Relaxed structures from a DFT study of acetic acid adsorbed on GaN(0001), with H on three in four of the top Ga atoms

They can include metastable forms and reference structures, such as a clean host or a free molecule. Learned potentials proposed many of the starting structures, and made any amorphous part.

A slab (C2Ga48H22N48O2), relaxed in r2SCAN+rVV10 with the first 57 atoms held:
122
Lattice="11.0056 0 0 -5.5028 9.5311 0 0 0 32" pbc="T T F"
H 1.828 0.011 5
H -0.904 1.589 5
H 1.828 3.166 5
H 7.331 3.188 5
H 4.598 4.766 5
H 7.331 6.343 5
H 1.828 6.365 5
H -0.904 7.943 5
H 1.828 9.52 5
N 7.339 0.003 6.02
N 4.586 1.589 5.953
N 10.085 1.589 6.02
N 1.836 3.18 6.02
N 7.339 3.174 6.02
N -0.917 4.766 5.953
N 4.582 4.766 6.02
N -3.667 6.357 6.02
N 1.836 6.351 6.02
N -0.921 7.943 6.02
N 4.586 7.943 5.953
N -3.667 9.528 6.02
Ga 3.708 0.068 6.603
Ga 0.917 1.589 6.64
Ga 6.341 1.589 6.603
Ga 3.708 3.109 6.603
Ga -1.795 3.245 6.603
Ga 0.839 4.766 6.603
Ga 6.42 4.766 6.64
Ga -1.795 6.286 6.603
Ga 3.708 6.422 6.603
Ga 0.917 7.943 6.64
Ga 6.341 7.943 6.603
Ga 3.708 9.463 6.603
N 3.668 0 8.559
N 9.171 0 8.559
N 0.917 1.589 8.559
N 6.42 1.589 8.559
N -1.834 3.177 8.559
N 3.668 3.177 8.559
N 0.917 4.766 8.559
N 6.42 4.766 8.559
N -1.834 6.354 8.559
N 3.668 6.354 8.559
N -4.586 7.943 8.559
N 0.917 7.943 8.559
Ga 1.834 0 9.197
Ga 7.337 0 9.197
Ga -0.917 1.589 9.197
Ga 4.586 1.589 9.197
Ga 1.834 3.177 9.197
Ga 7.337 3.177 9.197
Ga -0.917 4.766 9.197
Ga 4.586 4.766 9.197
Ga -3.668 6.354 9.197
Ga 1.834 6.354 9.197
Ga -0.917 7.943 9.197
Ga 4.586 7.943 9.197
N 1.829 0.007 11.135
N -0.911 1.593 11.134
N 1.827 3.174 11.134
N 7.338 3.185 11.134
N -0.917 4.764 11.148
N 4.593 4.766 11.134
N 7.337 6.347 11.134
N 1.828 6.356 11.134
N -0.912 7.939 11.135
N 1.831 9.526 11.132
N 4.586 1.59 11.166
N 4.585 7.942 11.166
Ga 9.159 0.029 11.772
Ga 0.914 1.593 11.826
Ga 6.452 1.593 11.772
Ga 3.649 3.204 11.773
Ga 9.168 3.17 11.797
Ga 0.924 4.764 11.796
Ga 6.422 4.765 11.823
Ga 3.65 6.329 11.774
Ga -1.839 6.356 11.787
Ga -4.556 7.94 11.773
Ga 0.919 7.94 11.814
Ga -1.849 9.507 11.767
N 9.154 0.02 13.732
N 0.915 1.59 13.74
N 6.445 1.588 13.734
N 3.657 3.202 13.734
N 9.164 3.165 13.732
N 0.933 4.765 13.733
N 6.421 4.767 13.737
N 3.655 6.332 13.738
N -1.844 6.368 13.728
N -4.563 7.945 13.737
N 0.919 7.942 13.731
N -1.849 9.516 13.735
Ga 4.588 1.596 14
Ga 4.582 7.944 14.003
Ga -0.914 4.767 14.215
Ga -0.901 7.936 14.412
Ga 1.815 0.026 14.488
Ga -0.904 1.599 14.482
Ga 1.817 3.168 14.484
Ga 7.341 3.197 14.476
Ga 4.613 4.766 14.487
Ga 7.333 6.336 14.471
Ga 1.817 6.359 14.477
Ga 1.822 9.511 14.483
H 10.076 1.538 16.033
H 1.86 3.17 16.036
H 7.325 3.169 16.032
H 4.582 4.768 16.038
H -3.644 6.363 16.027
H 1.81 6.367 16.032
H -0.917 7.952 15.993
H -3.649 9.515 16.039
H 1.821 9.53 16.035
O -0.893 4.625 16.16
H -1.075 6.839 16.956
C -1.085 4.966 17.335
O -1.168 6.203 17.723
H 8.825 3.416 18.204
H -0.444 3.204 18.289
C -1.24 3.94 18.394
H -1.25 4.382 19.385

A slab (C2Ga48H22N48O2), relaxed in r2SCAN+rVV10 with the first 57 atoms held:
122
Lattice="11.0056 0 0 -5.5028 9.5311 0 0 0 32" pbc="T T F"
H 1.828 0.011 5
H -0.904 1.589 5
H 1.828 3.166 5
H 7.331 3.188 5
H 4.598 4.766 5
H 7.331 6.343 5
H 1.828 6.365 5
H -0.904 7.943 5
H 1.828 9.52 5
N 7.339 0.003 6.02
N 4.586 1.589 5.953
N 10.085 1.589 6.02
N 1.836 3.18 6.02
N 7.339 3.174 6.02
N -0.917 4.766 5.953
N 4.582 4.766 6.02
N -3.667 6.357 6.02
N 1.836 6.351 6.02
N -0.921 7.943 6.02
N 4.586 7.943 5.953
N -3.667 9.528 6.02
Ga 3.708 0.068 6.603
Ga 0.917 1.589 6.64
Ga 6.341 1.589 6.603
Ga 3.708 3.109 6.603
Ga -1.795 3.245 6.603
Ga 0.839 4.766 6.603
Ga 6.42 4.766 6.64
Ga -1.795 6.286 6.603
Ga 3.708 6.422 6.603
Ga 0.917 7.943 6.64
Ga 6.341 7.943 6.603
Ga 3.708 9.463 6.603
N 3.668 0 8.559
N 9.171 0 8.559
N 0.917 1.589 8.559
N 6.42 1.589 8.559
N -1.834 3.177 8.559
N 3.668 3.177 8.559
N 0.917 4.766 8.559
N 6.42 4.766 8.559
N -1.834 6.354 8.559
N 3.668 6.354 8.559
N -4.586 7.943 8.559
N 0.917 7.943 8.559
Ga 1.834 0 9.197
Ga 7.337 0 9.197
Ga -0.917 1.589 9.197
Ga 4.586 1.589 9.197
Ga 1.834 3.177 9.197
Ga 7.337 3.177 9.197
Ga -0.917 4.766 9.197
Ga 4.586 4.766 9.197
Ga -3.668 6.354 9.197
Ga 1.834 6.354 9.197
Ga -0.917 7.943 9.197
Ga 4.586 7.943 9.197
N 1.831 0.005 11.132
N -0.912 1.593 11.135
N 1.829 3.175 11.133
N 7.337 3.184 11.134
N -0.916 4.768 11.148
N 4.594 4.765 11.134
N 7.338 6.346 11.134
N 1.828 6.358 11.134
N -0.911 7.939 11.134
N 1.83 9.525 11.135
N 4.586 1.589 11.166
N 4.586 7.942 11.166
Ga 9.157 0.025 11.767
Ga 0.92 1.591 11.814
Ga 6.45 1.592 11.774
Ga 3.651 3.203 11.774
Ga 9.167 3.175 11.786
Ga 0.925 4.767 11.795
Ga 6.423 4.767 11.824
Ga 3.65 6.327 11.773
Ga -1.838 6.362 11.797
Ga -4.553 7.939 11.772
Ga 0.914 7.939 11.825
Ga -1.846 9.503 11.772
N 9.157 0.015 13.735
N 0.919 1.589 13.73
N 6.444 1.587 13.738
N 3.656 3.199 13.739
N 9.163 3.164 13.727
N 0.935 4.767 13.731
N 6.423 4.765 13.739
N 3.658 6.33 13.734
N -1.84 6.367 13.732
N -4.559 7.944 13.734
N 0.916 7.941 13.74
N -1.851 9.512 13.732
Ga 4.583 1.587 14.003
Ga 4.589 7.936 14
Ga -0.913 4.765 14.213
Ga -0.901 1.596 14.412
Ga 1.823 0.021 14.483
Ga 1.818 3.172 14.475
Ga 7.335 3.196 14.474
Ga 4.614 4.766 14.488
Ga 7.342 6.335 14.479
Ga 1.818 6.363 14.482
Ga -0.903 7.933 14.482
Ga 1.816 9.505 14.488
H 1.821 0.004 16.035
H 7.358 0.014 16.039
H 10.086 1.58 15.992
H 1.808 3.167 16.031
H 7.369 3.167 16.03
H 4.581 4.763 16.039
H 1.86 6.36 16.035
H 7.329 6.365 16.034
H -0.928 7.995 16.033
O -0.882 4.919 16.156
H -1.007 2.699 16.956
C -0.96 4.571 17.342
O -1.03 3.334 17.73
H -1.853 6.228 18.258
H -0.102 6.232 18.293
C -0.978 5.594 18.415
H -1 5.143 19.402

A slab (C2Ga48H22N48O2), relaxed in r2SCAN+rVV10 with the first 57 atoms held:
122
Lattice="11.0056 0 0 -5.5028 9.5311 0 0 0 32" pbc="T T F"
H 1.828 0.011 5
H -0.904 1.589 5
H 1.828 3.166 5
H 7.331 3.188 5
H 4.598 4.766 5
H 7.331 6.343 5
H 1.828 6.365 5
H -0.904 7.943 5
H 1.828 9.52 5
N 7.339 0.003 6.02
N 4.586 1.589 5.953
N 10.085 1.589 6.02
N 1.836 3.18 6.02
N 7.339 3.174 6.02
N -0.917 4.766 5.953
N 4.582 4.766 6.02
N -3.667 6.357 6.02
N 1.836 6.351 6.02
N -0.921 7.943 6.02
N 4.586 7.943 5.953
N -3.667 9.528 6.02
Ga 3.708 0.068 6.603
Ga 0.917 1.589 6.64
Ga 6.341 1.589 6.603
Ga 3.708 3.109 6.603
Ga -1.795 3.245 6.603
Ga 0.839 4.766 6.603
Ga 6.42 4.766 6.64
Ga -1.795 6.286 6.603
Ga 3.708 6.422 6.603
Ga 0.917 7.943 6.64
Ga 6.341 7.943 6.603
Ga 3.708 9.463 6.603
N 3.668 0 8.559
N 9.171 0 8.559
N 0.917 1.589 8.559
N 6.42 1.589 8.559
N -1.834 3.177 8.559
N 3.668 3.177 8.559
N 0.917 4.766 8.559
N 6.42 4.766 8.559
N -1.834 6.354 8.559
N 3.668 6.354 8.559
N -4.586 7.943 8.559
N 0.917 7.943 8.559
Ga 1.834 0 9.197
Ga 7.337 0 9.197
Ga -0.917 1.589 9.197
Ga 4.586 1.589 9.197
Ga 1.834 3.177 9.197
Ga 7.337 3.177 9.197
Ga -0.917 4.766 9.197
Ga 4.586 4.766 9.197
Ga -3.668 6.354 9.197
Ga 1.834 6.354 9.197
Ga -0.917 7.943 9.197
Ga 4.586 7.943 9.197
N 1.831 0.008 11.135
N -0.91 1.593 11.134
N 1.828 3.174 11.134
N 7.339 3.183 11.134
N -0.916 4.765 11.148
N 4.592 4.766 11.132
N 7.338 6.348 11.135
N 1.827 6.357 11.134
N -0.911 7.94 11.134
N 1.83 9.525 11.134
N 4.586 1.589 11.166
N 4.585 7.944 11.166
Ga 9.158 0.031 11.773
Ga 0.915 1.593 11.826
Ga 6.451 1.592 11.774
Ga 3.65 3.203 11.772
Ga 9.169 3.17 11.796
Ga 0.926 4.765 11.797
Ga 6.421 4.763 11.814
Ga 3.649 6.329 11.772
Ga -1.833 6.359 11.787
Ga -4.557 7.943 11.767
Ga 0.917 7.94 11.823
Ga -1.847 9.504 11.773
N 9.156 0.022 13.734
N 0.917 1.591 13.74
N 6.446 1.589 13.739
N 3.66 3.202 13.732
N 9.164 3.163 13.733
N 0.932 4.766 13.733
N 6.42 4.764 13.731
N 3.657 6.332 13.734
N -1.841 6.37 13.728
N -4.565 7.948 13.735
N 0.916 7.942 13.737
N -1.847 9.513 13.737
Ga 4.586 1.593 14.003
Ga 4.579 7.945 14
Ga -0.919 4.764 14.214
Ga 7.336 6.337 14.412
Ga 1.821 0.03 14.488
Ga -0.901 1.599 14.484
Ga 1.819 3.171 14.482
Ga 7.342 3.195 14.477
Ga 4.61 4.766 14.483
Ga 1.816 6.361 14.476
Ga -0.899 7.937 14.471
Ga 1.821 9.508 14.487
H 7.337 0.004 16.038
H 10.082 1.563 16.036
H 1.885 3.163 16.033
H 7.338 3.204 16.032
H 4.594 4.777 16.035
H 1.85 6.361 16.031
H 7.328 6.357 15.993
H -0.936 7.926 16.028
H -3.664 9.506 16.039
O -0.806 4.676 16.159
H -2.638 5.931 16.958
C -1.006 5.011 17.335
O -2.039 5.695 17.724
H 0.897 5.165 18.183
H 0.181 3.571 18.303
C -0.036 4.636 18.391
H -0.401 4.887 19.382

A slab (C2Ga48H22N48O2), relaxed in r2SCAN+rVV10 with the first 57 atoms held:
122
Lattice="11.0056 0 0 -5.5028 9.5311 0 0 0 32" pbc="T T F"
H 1.828 0.011 5
H -0.904 1.589 5
H 1.828 3.166 5
H 7.331 3.188 5
H 4.598 4.766 5
H 7.331 6.343 5
H 1.828 6.365 5
H -0.904 7.943 5
H 1.828 9.52 5
N 7.339 0.003 6.02
N 4.586 1.589 5.953
N 10.085 1.589 6.02
N 1.836 3.18 6.02
N 7.339 3.174 6.02
N -0.917 4.766 5.953
N 4.582 4.766 6.02
N -3.667 6.357 6.02
N 1.836 6.351 6.02
N -0.921 7.943 6.02
N 4.586 7.943 5.953
N -3.667 9.528 6.02
Ga 3.708 0.068 6.603
Ga 0.917 1.589 6.64
Ga 6.341 1.589 6.603
Ga 3.708 3.109 6.603
Ga -1.795 3.245 6.603
Ga 0.839 4.766 6.603
Ga 6.42 4.766 6.64
Ga -1.795 6.286 6.603
Ga 3.708 6.422 6.603
Ga 0.917 7.943 6.64
Ga 6.341 7.943 6.603
Ga 3.708 9.463 6.603
N 3.668 0 8.559
N 9.171 0 8.559
N 0.917 1.589 8.559
N 6.42 1.589 8.559
N -1.834 3.177 8.559
N 3.668 3.177 8.559
N 0.917 4.766 8.559
N 6.42 4.766 8.559
N -1.834 6.354 8.559
N 3.668 6.354 8.559
N -4.586 7.943 8.559
N 0.917 7.943 8.559
Ga 1.834 0 9.197
Ga 7.337 0 9.197
Ga -0.917 1.589 9.197
Ga 4.586 1.589 9.197
Ga 1.834 3.177 9.197
Ga 7.337 3.177 9.197
Ga -0.917 4.766 9.197
Ga 4.586 4.766 9.197
Ga -3.668 6.354 9.197
Ga 1.834 6.354 9.197
Ga -0.917 7.943 9.197
Ga 4.586 7.943 9.197
N 1.831 0.004 11.132
N -0.912 1.596 11.143
N 1.831 3.175 11.13
N 7.328 3.186 11.128
N -0.918 4.767 11.144
N 4.59 4.772 11.129
N -3.659 6.35 11.137
N 1.826 6.357 11.134
N -0.911 7.932 11.139
N 1.838 9.521 11.136
N 4.584 1.583 11.159
N 4.586 7.946 11.172
Ga 9.162 0.028 11.78
Ga 0.927 1.592 11.812
Ga 6.447 1.586 11.761
Ga 3.657 3.203 11.762
Ga 9.155 3.184 11.778
Ga 0.921 4.764 11.792
Ga 6.418 4.774 11.813
Ga 3.647 6.332 11.776
Ga -1.831 6.353 11.818
Ga -4.552 7.938 11.778
Ga 0.915 7.939 11.827
Ga -1.847 9.497 11.774
N 0.929 1.593 13.733
N 6.437 1.571 13.714
N 3.673 3.198 13.717
N 9.123 3.18 13.714
N 0.934 4.755 13.72
N 6.409 4.779 13.72
N 3.652 6.341 13.741
N -4.555 7.942 13.74
N 0.921 7.944 13.743
N -1.852 9.502 13.735
N 9.172 0.031 13.774
N -1.828 6.347 13.767
Ga 4.581 1.579 13.993
Ga 4.596 7.94 14.02
Ga -0.909 4.737 14.267
Ga -0.901 1.644 14.359
Ga 7.29 3.195 14.44
Ga 1.824 0.019 14.497
Ga 1.844 3.171 14.461
Ga 4.611 4.768 14.483
Ga 7.34 6.327 14.492
Ga 1.81 6.356 14.466
Ga -0.899 7.929 14.495
Ga 1.811 9.511 14.497
H 7.334 0.031 16.047
H 1.952 3.227 16.01
H 7.184 3.155 15.987
H 4.57 4.768 16.031
H 1.784 6.293 16.026
H 7.313 6.339 16.042
H -0.907 7.963 16.045
H -3.664 9.53 16.044
O -0.692 1.933 16.179
O -0.687 4.361 16.2
H 0.224 4.566 16.464
C -1.084 2.993 16.893
H 8.841 3.142 16.931
H 0.655 3.005 18.139
C -0.431 3.044 18.247
H -0.743 2.164 18.809
H -0.727 3.938 18.795
